| Crystal | Symmetry | Method | Result | lab value |
|---|---|---|---|---|
| Au2ZnSb | R-3m | DFT-r2SCAN | N_5d(EF) of Au in states/(eV·Au atom) 0.10; N_3d(EF) of Zn in states/(eV·Zn atom) 0.008; N_5s(EF) of Sb in states/(eV·Sb atom) 0.030; N_5p(EF) of Sb in states/(eV·Sb atom) 0.74 | - |
| Sr5Au4Ge | P4/mmm | DFT-r2SCAN | L* value 74; a* value 4; yellowness (b*) 26; C* 26 | - |
| Cs3SrNp2O9 | P-3m1 | DFT-HSE06 | magnitude of the largest Np magnetic moment within atomic spheres 1.00 Bohr magnetons | - |
| Nb6C3N | R3 | DFT-r2SCAN | calculated band gap 0.00 eV | - |
| RbBeSnCl5 | C2/c | DFT-HSE06 | calculated band gap 3.56 eV | - |
| Tl3La2YS6 | C2/m | r²SCAN+rVV10 | shortest Y–S distance 2.76 Å; shortest La–S distance 2.88 Å; shortest Tl–S distance 3.20 Å | - |
| Cs4Nb3Si4O17 | C2/m | DFT-r2SCAN | energy above the convex hull 7 meV atom⁻¹; cohesion energy 6.01 eV atom⁻¹; mass per unit volume 4.55 g cm⁻³ | - |
| BaGeS3 | P2_1/c | r²SCAN+rVV10 | Bader partial charge averaged over Ba sites 1.53 e; Bader partial charge averaged over Ge sites 1.42 e; Bader partial charge averaged over S sites -0.98 e | - |
| Ba3Ag2Te4 | C2/m | r²SCAN+rVV10 | calculated band gap 1.65 eV | - |
| Dy4Zn5Ge6 | Cmc21 | DFT-r2SCAN | Dy 5d electron count per atom (filled states) 2.3; Dy 5d-band center vs. EF (occupied states) -3.15 eV; Zn 3d electron count per atom (filled states) 9.9; Zn 3d-band center vs. EF (occupied states) -8.06 eV; Ge 4s electron count per atom (filled states) 1.5; Ge 4s-band center vs. EF (occupied states) -9.20 eV | - |
| TlCuSbBr6 | C2 | r²SCAN+rVV10 | net magnetization 0.00 μB/atom | - |
| trititanium pentoxide (Ti3O5) | C2/m | r²SCAN+U | shear modulus μ 75.2 GPa; Young's modulus (Y) 194 GPa; ν 0.29; mass per unit volume 4.13 g cm⁻³; bulk modulus −V(∂P/∂V) 143 GPa; universal anisotropic index 1.0 | density = 4.24 g/cm³ (monoclinic, X-ray density) |
| YScNi2 | P4/mmm | DFT-r2SCAN | ε2^inter(0.5 eV) 18; ε2^inter(0.75 eV) 13; ε2^inter(1 eV) 17; ε2^inter(1.25 eV) 16; ε2^inter(1.5 eV) 12; ε2^inter(2 eV) 8.8 | - |
| C11H9N5OS | P-1 | r²SCAN+rVV10 | N 2p electron count per atom (filled states) 3.2; band center ε_2p − E_VBM of occupied N states -5.34 eV; S 3p electron count per atom (filled states) 4.3; band center ε_3p − E_VBM of occupied S states -1.33 eV | - |
| VRh2Cu | Fm-3m | DFT-r2SCAN | avg. Bader vol. (V) 9.1 Å³; avg. Bader vol. (Rh) 16.1 Å³; avg. Bader vol. (Cu) 10.6 Å³ | - |
| YAsO3 | P2_1/m | DFT-HSE06 | calculated smallest direct band-gap energy Eg,dir 3.88 eV; calculated E_gap with SO coupling 3.73 eV | - |
| SrUO4 | Pbcm | DFT-r2SCAN | electron band mass 30.00 mₑ | - |
| BiGeSbO6 | P-31c | DFT-r2SCAN | magnitude of e²qQ/h at the Ge site 7.01 MHz; Ge NQR frequency ν_NQR (highest line) 1.17 MHz; Sb-site Vzz 5.51 ×10²¹ V/m²; EFG asymmetry parameter η at the Sb site 0.00; magnitude of e²qQ/h at the Sb site 72.3 MHz; Sb NQR frequency ν_NQR (highest line) 21.7 MHz | - |
| RhZnSn | P4/nmm | DFT-r2SCAN | Rh-site Vzz -6.04 ×10²¹ V/m²; EFG asymmetry parameter η at the Rh site 0.00; Zn-site Vzz -1.19 ×10²¹ V/m²; EFG asymmetry parameter η at the Zn site 0.00; magnitude of e²qQ/h at the Zn site 3.52 MHz; Zn NQR frequency ν_NQR (highest line) 1.06 MHz | - |
| CaFe2Al | Pmma | DFT-r2SCAN | ε2^inter(0.5 eV) 54; ε2^inter(0.75 eV) 40; ε2^inter(1 eV) 33; ε2^inter(1.25 eV) 23; ε2^inter(1.5 eV) 18; ε2^inter(2 eV) 16 | - |
| AlRhNpO6 | P42nm | r²SCAN+U | energy above the convex hull 69 meV atom⁻¹; mass per unit volume 7.69 g cm⁻³ | - |
| TlInHfF6 | P42nm | DFT-r2SCAN | shortest Hf–F distance 1.98 Å; shortest In–F distance 2.47 Å; shortest Tl–F distance 2.57 Å | - |
| HgAs2 | C2/m | r²SCAN+rVV10 | elastic modulus c44 17.1 GPa; elastic modulus c55 30.0 GPa; elastic modulus c66 15.4 GPa; elastic modulus c15 18.0 GPa; elastic modulus c25 -9.0 GPa; elastic modulus c35 29.8 GPa | - |
| Rb2CdGaSb2 | Ibam | r²SCAN+rVV10 | N_4d(EF) of Cd in states/(eV·Cd atom) 0.002; N_4s(EF) of Ga in states/(eV·Ga atom) 0.20; N_4p(EF) of Ga in states/(eV·Ga atom) 0.050; N_5s(EF) of Sb in states/(eV·Sb atom) 0.005; N_5p(EF) of Sb in states/(eV·Sb atom) 0.12 | - |